Calculations on the germanium–germanium complex (Ge<sub>Al</sub>–Ge<sub>Al</sub>) in Al1 N1 (charge -1, spin 1/2, about Cs symmetry, nucleus: N with 3 Al at 1.87 to 1.91 Å and 1 Ge at 2.01 Å, 2.01 Å from the atom with the most spin, mean of 2 alike) with r2SCAN on HSE06 geometries (remark: this charge is never the stable one; in a test radical the isotropic part was over 25% off the all-electron value) yield an isotropic ¹⁴N hyperfine coupling a of 65.8 MHz and an axial ¹⁴N hyperfine coupling b (A∥ = a + 2b) of 4.77 MHz.